ErSc2Se6Tl3 (C2/m, No. 12) / r2SCAN+rVV10 / conduction-band density-of-states effective mass: 3.7 m_0 / electron effective density of states (Nc) at room temperature: 1.8e+20 cm⁻³ / energy of the next conduction band above the lowest one: 0.01 eV / hole mass: 0.27 m_0 / valence-band density-of-states effective mass: 0.32 m_0 / effective density of states for holes at room temperature: 4.5e+18 cm⁻³
La2MnSe5Sn (Cmc2_1, No. 36) / r2SCAN+rVV10 / conduction-band density-of-states effective mass: 1.3 m_0 / electron effective density of states (Nc) at room temperature: 3.8e+19 cm⁻³ / energy difference from the first conduction band to the next with the same spin: 0.39 eV / hole mass: 0.90 m_0 / valence-band density-of-states effective mass: 1.1 m_0 / effective density of states for holes at room temperature: 3.1e+19 cm⁻³
Li2NpMo2O10 (P-1) / r2SCAN meta-GGA / conduction-band density-of-states effective mass: 7.4 m_0 / electron effective density of states (Nc) at room temperature: 5e+20 cm⁻³ / energy difference from the first conduction band to the next with the same spin: 0.03 eV / opposite-spin CB edge relative to the overall CB minimum: 0.33 eV / valence-band density-of-states effective mass: 27 m_0 / effective density of states for holes at room temperature: 3.6e+21 cm⁻³
CrV4S8 (P63/mmc) / r2SCAN meta-GGA / conduction-band density-of-states effective mass: 4.8 m_0 / electron effective density of states (Nc) at room temperature: 2.6e+20 cm⁻³ / energy difference from the first conduction band to the next with the same spin: 0.00 eV / hole mass: 3.6 m_0 / valence-band density-of-states effective mass: 3.5 m_0 / effective density of states for holes at room temperature: 1.6e+20 cm⁻³
Bi2ErNa3Se6 (C2/m, No. 12) / r2SCAN+rVV10 / conduction-band density-of-states effective mass: 1.2 m_0 / electron effective density of states (Nc) at room temperature: 3.2e+19 cm⁻³ / energy of the next conduction band above the lowest one: 0.72 eV / hole mass: 0.55 m_0 / valence-band density-of-states effective mass: 0.97 m_0 / effective density of states for holes at room temperature: 2.4e+19 cm⁻³
KBCl4 (potassium tetrachloroborate) (P2_1/m, No. 11) / r2SCAN+rVV10 / conduction-band density-of-states effective mass: 0.64 m_0 / electron effective density of states (Nc) at room temperature: 1.3e+19 cm⁻³ / energy of the next conduction band above the lowest one: 0.26 eV / hole mass: 5.0 m_0 / valence-band density-of-states effective mass: 7.7 m_0 / effective density of states for holes at room temperature: 5.3e+20 cm⁻³
O5SeW (Cc, No. 9) / r2SCAN meta-GGA / conduction-band density-of-states effective mass: 6.2 m_0 / electron effective density of states (Nc) at room temperature: 3.9e+20 cm⁻³ / energy of the next conduction band above the lowest one: 0.77 eV / hole mass: 2.0 m_0 / valence-band density-of-states effective mass: 5.3 m_0 / effective density of states for holes at room temperature: 3e+20 cm⁻³
CoLa2O6Pd (R-3, No. 148) / r2SCAN+U / conduction-band density-of-states effective mass: 6.3 m_0 / electron effective density of states (Nc) at room temperature: 3.9e+20 cm⁻³ / energy difference from the first conduction band to the next with the same spin: 0.11 eV / hole mass: 1.8 m_0 / valence-band density-of-states effective mass: 2.1 m_0 / effective density of states for holes at room temperature: 7.4e+19 cm⁻³